Calculations on Ru₂FeNi intermetallic (C2/m) with MACE-MPA-0 (machine-learned potential) yield a volume per atom of 12.8 Å³/atom.